Calculated properties

We ran r2SCAN+rVV10 on NaFr2SbBr6 [No. 225] and found that its mean Bader charge (Fr) is 0.87 e, its mean Bader charge (Na) is 0.87 e, its mean Bader charge (Sb) is 1.47 e and its mean Bader charge (Br) is -0.68 e.
When La3TeO9B [No. 173] is calculated with r²SCAN, the mean Bader charge (La) is 2.24 e, the mean Bader charge (B) is 2.39 e, the mean Bader charge (Te) is 3.41 e and the mean Bader charge (O) is -1.39 e.
When AlAu2Ba [No. 62] is calculated with r²SCAN, the mean Bader charge (Ba) is 1.33 e, the mean Bader charge (Au) is -1.52 e and the mean Bader charge (Al) is 1.71 e.
We ran r²SCAN on Rb2BiI5O15 [No. 39] and found that its mean Bader charge (Rb) is 0.89 e, its mean Bader charge (Bi) is 2.12 e, its mean Bader charge (I) is 2.69 e and its mean Bader charge (O) is -1.16 e.
We ran r²SCAN on Ca3Ir7B2 [R-3m] and found that its mean Bader charge (Ca) is 1.39 e, its mean Bader charge (Ir) is -0.64 e and its mean Bader charge (B) is 0.15 e.
When Zn4Ti3Mg [No. 47] is calculated with r²SCAN, the mean Bader charge (Mg) is 1.56 e, the mean Bader charge (Ti) is 1.07 e and the mean Bader charge (Zn) is -1.19 e.
When La8CoGa3 [P63mc] is calculated with r²SCAN, the mean Bader charge (La) is 0.89 e, the mean Bader charge (Co) is -1.80 e and the mean Bader charge (Ga) is -1.78 e.
We ran r²SCAN on In3Zr2Mg3 [No. 47] and found that its mean Bader charge (Mg) is 1.34 e, its mean Bader charge (Zr) is 0.37 e and its mean Bader charge (In) is -1.59 e.
When Ga9Rb2Fr [No. 119] is calculated with r²SCAN, the mean Bader charge (Fr) is 0.64 e, the mean Bader charge (Rb) is 0.74 e and the mean Bader charge (Ga) is -0.24 e.
When PtRh3Ca2Sb4 [No. 115] is calculated with r²SCAN, the mean Bader charge (Ca) is 1.46 e, the mean Bader charge (Rh) is -0.84 e, the mean Bader charge (Pt) is -0.99 e and the mean Bader charge (Sb) is 0.15 e.
When PtCoLa2C [No. 123] is calculated with r²SCAN, the mean Bader charge (La) is 1.57 e, the mean Bader charge (Co) is -0.05 e, the mean Bader charge (Pt) is -1.55 e and the mean Bader charge (C) is -1.55 e.
When FeMoO4 [P21/c] is calculated with r2SCAN+U, the mean Bader charge (Fe) is 1.57 e, the mean Bader charge (Mo) is 2.77 e and the mean Bader charge (O) is -1.09 e.
We ran r²SCAN on Ni5Mg7La [No. 44] and found that its mean Bader charge (La) is 1.06 e, its mean Bader charge (Mg) is 1.32 e and its mean Bader charge (Ni) is -2.06 e.
When In2Zr [No. 65] is calculated with r²SCAN, the mean Bader charge (Zr) is 1.09 e and the mean Bader charge (In) is -0.54 e.
When Al4CuPd5 [No. 123] is calculated with r²SCAN, the mean Bader charge (Pd) is -1.52 e, the mean Bader charge (Cu) is 0.16 e and the mean Bader charge (Al) is 1.86 e.
When Ga3PtMg3 [No. 12] is calculated with r²SCAN, the mean Bader charge (Mg) is 1.56 e, the mean Bader charge (Pt) is -2.12 e and the mean Bader charge (Ga) is -0.85 e.
When Y5BiS4 [C2/m] is calculated with r²SCAN, the mean Bader charge (Y) is 1.71 e, the mean Bader charge (Bi) is -1.70 e and the mean Bader charge (S) is -1.72 e.
When CrMnYO5 [No. 14] is calculated with r2SCAN+U, the mean Bader charge (Y) is 2.28 e, the mean Bader charge (Mn) is 1.84 e, the mean Bader charge (Cr) is 2.03 e and the mean Bader charge (O) is -1.23 e.
We ran r²SCAN on MnIr4Al5 [P4/mmm] and found that its mean Bader charge (Mn) is -0.59 e, its mean Bader charge (Ir) is -2.38 e and its mean Bader charge (Al) is 2.02 e.
When NbCoNi [Cmcm] is calculated with r²SCAN, the mean Bader charge (Nb) is 1.04 e, the mean Bader charge (Co) is -0.54 e and the mean Bader charge (Ni) is -0.51 e.
We ran r²SCAN on K2Pd3US6 [Fmmm] and found that its mean Bader charge (K) is 0.86 e, its mean Bader charge (Pd) is 0.28 e, its mean Bader charge (U) is 2.08 e and its mean Bader charge (S) is -0.77 e.
When InRuNb6 [No. 200] is calculated with r²SCAN, the mean Bader charge (Nb) is 0.42 e, the mean Bader charge (Ru) is -1.66 e and the mean Bader charge (In) is -0.89 e.
We ran r2SCAN+rVV10 on C10H16N4O2 [No. 2] and found that its mean Bader charge (C) is 0.69 e, its mean Bader charge (H) is 0.04 e, its mean Bader charge (O) is -1.16 e and its mean Bader charge (N) is -1.28 e.
We ran r²SCAN on Nb4Ta5Hf [No. 123] and found that its mean Bader charge (Hf) is 0.83 e, its mean Bader charge (Ta) is -0.23 e and its mean Bader charge (Nb) is 0.08 e.
When Ga2AgCa [No. 63] is calculated with r²SCAN, the mean Bader charge (Ca) is 1.38 e, the mean Bader charge (Ag) is -0.71 e and the mean Bader charge (Ga) is -0.33 e.
We ran r²SCAN on MnGa2S4 [I-42m] and found that its mean Bader charge (Mn) is 1.23 e, its mean Bader charge (Ga) is 1.32 e and its mean Bader charge (S) is -0.97 e.
We ran r²SCAN on NiZrGe2 [No. 129] and found that its mean Bader charge (Zr) is 1.56 e, its mean Bader charge (Ni) is -0.29 e and its mean Bader charge (Ge) is -0.64 e.
When BaCoP [P4/nmm] is calculated with r2SCAN+rVV10, the mean Bader charge (Ba) is 0.91 e, the mean Bader charge (Co) is 0.11 e and the mean Bader charge (P) is -1.02 e.
We ran r2SCAN+U on V2TaO6 [No. 1] and found that its mean Bader charge (Ta) is 2.98 e, its mean Bader charge (V) is 2.10 e and its mean Bader charge (O) is -1.19 e.
We ran r²SCAN on Al3Ag [No. 2] and found that its mean Bader charge (Ag) is -0.94 e and its mean Bader charge (Al) is 0.31 e.
When TiMg [No. 129] is calculated with r²SCAN, the mean Bader charge (Mg) is 0.78 e.
We ran r²SCAN on Au2Os2Th5 [No. 64] and found that its mean Bader charge (Th) is 1.49 e, its mean Bader charge (Os) is -2.10 e and its mean Bader charge (Au) is -1.62 e.